Computed values

Q: What does r2SCAN+rVV10//rev-vdW-DF2 give for Co(CO) adsorbed on (100)-oriented, Co/Si-terminated CoSi after prior adsorption of 8.5 SiCl per nm² (simulation cell of 1.17 nm² in the surface plane) (remark: the same calculation in rev-vdW-DF2 missed its lab check on clean surfaces; the layer rearranges into a higher form than its reference, and a lower one may exist; the search may have missed a lower arrangement of the layer; the slab's lower magnetic state isn't used)?
A: The formation energy taking Co(s), CH4(g), H2O(g) and H2(g) as the reference states is 1.32 eV.

Task: estimate the r2SCAN+rVV10 result for an unsupported 10-cation-layer slab model of the rutile (P42/mnm) SnO2 (100) surface (unpassivated) (remark: not checked against measurements).
Answer: E_surf (mean of both faces) 1.7 J/m2, energy difference ΔE relative to the bulk tetragonal rutile (P42/mnm) phase 319.3 meV per cation and magnitude of the vacuum-level step across the film 0.01 eV

Q: What does PBE0-D3(BJ)//ωB97X-D3(BJ) give for the gas-phase dissociative electron attachment e⁻ + TiCl2(NEt2) → TiCl2 + NEt2⁻ (remark: not checked against measurements)?
A: The thermochemical threshold at 0 K is 2.77 eV.

Q: What does rev-vdW-DF2//r2SCAN+rVV10 give for acetylacetone (enol) adsorbed on bare wurtzite ZnO(10-10) (0.75 intact molecules per nm²) (remark: at best metastable, as a reacted form is lower in r2SCAN+rVV10)?
A: The ΔE_ads (negative means binding) is -1.28 eV.

Task: estimate the DFT-LDA result for rutile-structured TiO2 with Ti-site Ge substitution (1 in 8 f.u.) ((110) film at +2% biaxial strain, space group Cm, the ideal rutile cell's axes a ≤ b) (remark: not checked against measurements; for one orientation of the dopants).
Answer: unit-cell dimension a 4.555 angstrom, lattice parameter b 4.555 angstrom, c lattice parameter 2.974 angstrom, unit-cell volume per formula unit (V/Z) 30.84 Å^3 and maximum deviation of the cell angles from 90° 1.6 deg

Q: What does B2GP-PLYP-D3(BJ)//ωB97X-D3(BJ) give for the gas-phase dissociation AlH3 → AlH2 + H (remark: not checked against measurements)?
A: The dissociation energy at 0 K is 3.51 eV.

Task: estimate the HSE06 on r2SCAN+rVV10 geometries result for an M-phase (P21/c) ZrO2 (100) film with 6 layers of metal ions and vacuum on both sides (2 O replaced by NH on each surface per 28 Å² cell) (remark: not checked against measurements).
Answer: E_surf (mean of both faces, relative to the crystal and free NH3 and H2O at 0 K) 2.6 J/m2, E_rel w.r.t. bulk monoclinic P21/c, NH3(g) and H2O(g) at 0 K 742.7 meV per cation and energy per O-to-NH exchange on the clean film by reaction with NH3 and loss of H2O (products minus reactants) 0.824 eV

Q: What does r2SCAN meta-GGA give for monoclinic Ga2O3 (β phase, C2/m) with a substitutional Nb density of 9.5×10²⁰/cm³ (2.5% of the Ga lattice sites) (periodic array of neutral dopants, site beside 6 O, at the undoped r2SCAN lattice, site symmetry m) (remark: the same calculation in HSE06 missed its lab check; dopant states pin the Fermi level, so the carrier count is an estimate)?
A: The relative shift in the optical (conductivity) effective mass caused by the spin–orbit interaction (undoped host, rigid-band model, matched electron concentration) is 0.0 %.

Q: What does LAK on r2SCAN geometries give for an O atom (neighbours Ga at 1.88 Å (which has 4 O), Zn at 2.09 Å (5 O), In at 2.21 Å (4 O), In at 2.36 Å (5 O); 3.15 Å from the defect) at an O vacancy (charge +1; the missing O was bonded to 2 In and 1 Zn; nearest metals In at 1.9 Å, In at 1.9 Å, Zn at 2.9 Å, Zn at 3.4 Å and Ga at 3.6 Å) in InGaZnO4 (amorphous) (remark: not checked against measurements; a learned potential made the glass; this form is never the stable one in HSE06)?
A: The isotropic ¹⁷O hyperfine constant a_iso is -80.0 MHz, the principal value of A(¹⁷O) with the smallest magnitude is -64.0 MHz, the ¹⁷O HFC tensor principal value of intermediate magnitude is -64.0 MHz and the principal value of A(¹⁷O) with the largest magnitude is -112 MHz.

Q: What does harmonic transition-state theory on RPBE//rev-vdW-DF2 give for the reaction NH3* + F* → NH2* + HF* on the Ru(0001) surface (remark: a lower minimum lies just before the saddle)?
A: The log10 of the forward rate coefficient in s⁻¹ per surface site at 200 °C, for unit coverages of the reactants is 4.3, the log10 of the forward rate coefficient in s⁻¹ per surface site at 300 °C, for unit coverages of the reactants is 5.7 and the log10 of the forward rate coefficient in s⁻¹ per surface site at 400 °C, for unit coverages of the reactants is 6.6.

Task: estimate the PBE0-D3(BJ)//ωB97X-D3(BJ) result for the ionizing collision of an electron with a free IrI3 molecule producing IrI2 + I⁺ + 2e (remark: not checked against measurements; includes a large, rough spin-orbit shift; a ground state's spin is unsure).
Answer: thermochemical threshold at 0 K 11.83 eV

Q: What does optB88-vdW//rev-vdW-DF2 give for C2H2* → 2 CH* on Si-terminated NiSi2(111) (remark: the same calculation in rev-vdW-DF2 missed its lab check; a much lower path may exist)?
A: The transition-state energy relative to the adsorbed reactant is 2.05 eV and the transition-state energy referenced to the vapor-phase reactant is 0.19 eV.

Q: What does r2SCAN-D4/SMD//B3LYP-D4 give for the aqueous cleavage of the Si-N bond of Si(OH)3-N(SiH3)2 (a cluster model of silicon nitride) by water (helped by NH4⁺) (1 M etchant, 3 more waters treated explicitly, associative channel) (remark: this method missed its lab check)?
A: The ΔG(separated reactants → reactant complex) at 25 °C is 14.4 kJ/mol, the activation free energy ΔG‡ from the isolated reactants to TS1 at 25 °C (H transfer with formation of the Si-O bond) is 87.3 kJ/mol, the ΔG(INT) vs. separated reactants (adduct, 25 °C) is 87.2 kJ/mol and the ΔGPC relative to isolated reactants (T = 25 °C) is -7.8 kJ/mol.

Task: estimate the B2GP-PLYP-D3(BJ)//ωB97X-D3(BJ) result for the gas-phase electron-impact dissociative ionization e + IrFCl3 → IrCl3⁺ + F + 2e (remark: not checked against measurements; a ground state's spin is unsure).
Answer: thermochemical threshold at 0 K 12.38 eV

Q: What does r2SCAN meta-GGA give for an H atom (of a hydroxyl; nearest O at 0.982 and 1.95 Å; its O has Zn at 2.02 Å (which has 4 O), Zn at 2.09 Å (4 O), In at 2.27 Å (5 O)) at an O vacancy holding two H (charge +2; as one H on metal and a hydroxyl; the missing O was bonded to 1 In and 3 Zn; nearest metals Zn at 1.9 Å, Zn at 2.0 Å, Zn at 2.4 Å, In at 2.6 Å and Ga at 3.1 Å) in amorphous oxide with a metal composition of In:Ga:Zn = 1:1:4 (remark: such values missed their lab check, which had only other elements; a learned potential made the glass)?
A: The ²H quadrupole coupling constant C_Q is 0.246 MHz and the electric-field-gradient (EFG) asymmetry η is 0.03.

Q: What does HISS give for hydrogen-occupied oxygen vacancy (one H) in a-In-Ga-Zn-O, metal atomic ratio In:Ga:Zn = 3:1:2 (remark: a learned potential made the glass; not checked against measurements; leaves out levels buried in the valence band; some of its traps are shallow in r2SCAN, and may ionise in a larger cell)?
A: The standard deviation over sites of the occupied Kohn-Sham defect level, charge -1 is 0.48 eV.